Computed values

* baddeleyite-type HfO₂, pair made of Zr incorporated on the Hf sublattice and H at an interstitial site: HSE06 hybrid DFT (+/-) CTL above the VBM 4.02 eV, (+/-) CTL below the CBM 1.67 eV